Calculated properties

r²SCANh run on tetragonal SrPb2WO6 (I4/m) finished: net spin moment = 0.00 Bohr magnetons per atom
the learned potential PET-MAD, at its own relaxed structure and not DFT's run on hexagonal LiHfGe (P-62m) finished: MLIP-relaxed volume = 16.72 Å3/atom, MLIP formation energy of the MLIP-relaxed structure = -0.490 eV per atom, energy relative to competing phases after MLIP-only relaxation = 100 meV atom⁻¹